crystal; system; method; Hirshfeld atomic charge of Se [e]; Hirshfeld charge on each tert-butyl ligand [e]
gaseous Se(tBu)2; name: bis(tert-butyl)selenium; ωB97X-D3(BJ); -0.01; 0.00